First-principles data

formula & theory & remark & work function of the parted electrode [eV] & unrelaxed work of separation [J/m²] \\
\hline
Fe$_{3}$Ti/a-ZrO$_{2}$ gate stack & r²SCAN & a learned potential made the glass & 3.75 & 3.08 \\
Zr$_{3}$Y/a-HfO$_{2}$ gate stack & r²SCAN & a learned potential made the glass & 3.06 & 3.54 \\